Calculated properties

harmonic transition-state theory on r2SCAN+rVV10//rev-vdW-DF2 gives the reaction N2H4* → 2 NH2* on Ru(0001) precovered with 5.9 NH per nm² (1.02 nm² cell) (remark: the same calculation in rev-vdW-DF2 missed its lab check on clean surfaces' barriers) a log10 of the forward rate constant in s⁻¹ (200 °C) of 9.6, a log10 of the forward rate constant in s⁻¹ (300 °C) of 10.2 and a log10 of the forward rate constant in s⁻¹ (400 °C) of 10.7.
r2SCAN meta-GGA gives a Zn atom (bonded to 3 O; to 4 O without the defect; 1.86 Å from the defect) at an O vacancy (charge 0; the missing O was bonded to 1 In, 1 Ga and 1 Zn; nearest metals In at 1.4 Å, Zn at 1.9 Å, Zn at 2.7 Å, Ga at 3.1 Å and In at 3.4 Å) in amorphous multicomponent oxide with In, Ga and Zn cations in a mole ratio of 4:2:3 (remark: not checked against measurements; a learned potential made the glass; with the core hole its sign may differ) an initial-state Zn 1s binding-energy shift (relative to its element's mean in the defect-free film) of 0.51 eV and an initial-state Zn 1s binding-energy shift (relative to the same atom without the defect) of 0.15 eV.
B2GP-PLYP-D3(BJ)//ωB97X-D3(BJ) predicts that the gas-phase dissociation Sn(CH2tBu)Cl3 → SnCl3 + CH2tBu (remark: not checked against measurements) has a bond dissociation energy at 0 K of 2.90 eV.
LAK on r2SCAN geometries gives an O atom (of a hydroxyl; neighbours Zn at 1.97 Å (which has 5 O), In at 2.25 Å (6 O); H at 0.983 Å; 0.98 Å from the defect) at interstitial H (charge +1; as a hydroxyl; nearest metals Ga at 2.3 Å, Zn at 2.5 Å, In at 2.5 Å, Ga at 2.6 Å and Zn at 2.9 Å) in amorphous multicomponent oxide with In, Ga and Zn cations in a mole ratio of 2:1:2 (remark: such values missed their lab check; a learned potential made the glass) a quadrupole coupling C_Q of ¹⁷O of -5.05 MHz and a field-gradient asymmetry η of 0.44.
HSE06 on r2SCAN geometries predicts that an H atom (neighbours Zn at 1.66 Å (which has 4 O); nearest O at 1.96 and 2.36 Å) with the most spin in its sphere at interstitial H (charge 0; as H on metal; nearest metals Zn at 1.7 Å, Ga at 2.4 Å, In at 2.7 Å, Zn at 2.8 Å and Ga at 2.9 Å) in non-crystalline InGaZnO4 (remark: a learned potential made the glass; the structure isn't a minimum in HSE06; this form is never the stable one in HSE06) has an isotropic ¹H hyperfine coupling of 883 MHz, a principal ¹H hyperfine value (smallest in size) of 881 MHz, a principal ¹H hyperfine value (middle in size) of 882 MHz and a principal ¹H hyperfine value (largest in size) of 886 MHz.
LAK on r2SCAN geometries gives a Ga atom (bonded to 4 O at 1.82 to 1.87 Å) (the higher in coupling of 2 such) in amorphous In-Ga-Zn oxide (In:Ga:Zn = 1:2:1) (defect-free, quenched sample 4) (remark: such values missed their lab check; a learned potential made the glass) a quadrupole coupling C_Q of ⁷¹Ga of 11.7 MHz.
PBEsol + transition-state theory with r2SCAN vibrations gives Al3Zr (Pm-3m) (0.2 at.% excess Zr) (remark: the same calculation in r2SCAN missed its lab check on diffusion in compounds; a lower path may exist) a Arrhenius activation energy at 300 °C of the net-transport (not tracer) diffusivity of Al of 1.43 eV, a log10 of the net-transport (not tracer) diffusivity of Al in cm²/s at 100 °C of -22.3, a log10 of the net-transport (not tracer) diffusivity of Al in cm²/s at 300 °C of -15.5 and a log10 of the net-transport (not tracer) diffusivity of Al in cm²/s at 400 °C of -13.7.
PBE0-D3(BJ)//ωB97X-D3(BJ) predicts that the pre-reaction complex of the gas-phase ligand exchange ZnCl2 + Al(C2H5)3 → Zn(C2H5)Cl + Al(C2H5)2Cl (singlet) (remark: not checked against measurements) has an enthalpy at 298 K relative to the separated reactants of -67.5 kJ/mol.
LDA on r2SCAN+rVV10 geometries predicts that a hydrogen ion (proton) bound to O at the 180° ferroelectric domain wall on (100) in polar orthorhombic (Pca2₁) ZrO2 (with the tetragonal pattern reversed and the polar layers in register, charge +1, defect at (0.25, 0.75, 0.25) of the non-polar parent's cell, 3-fold O site, one defect per 51 Å² of wall) (remark: not checked against measurements; uncorrected for its images' field, which can attract the wall) has a binding energy to the wall (positive if they attract) of 0.318 eV and a size of its energy difference between the two domains of 0.001 eV.
scalar-relativistic r2SCAN gives an isolated pair of neutral Zr and Hg atoms (lowest electronic state found, classical scattering by the repulsive part of the potential, Hg striking Zr at rest, by laboratory energy) (remark: not checked against measurements) a nuclear stopping cross section (at 320 eV) of 746 eV Å², a nuclear stopping cross section (at 960 eV) of 1440 eV Å², a nuclear stopping cross section (at 3199 eV) of 2780 eV Å² and a nuclear stopping cross section (at 9597 eV) of 4620 eV Å².
HISS gives an O vacancy with added 2 H near the interface of amorphous HfO2 on amorphous InGaZnO4 (2.4 Å into the amorphous InGaZnO4 from interface 1) (remark: one site in one model; includes a wider rearrangement of the stack; a lower structure may be missing; not checked against measurements) a binding energy (positive if bound) relative to 2 free H atoms (charge +2 before and after) of 4.67 eV.
DD-RSH-CAM predicts that the point defect Ge_B in zinc-blende BN (remark: this method missed its lab check) has a transition level above valence band (+1/0) of 6.41 eV and a transition level below conduction band (+1/0) of 0.13 eV.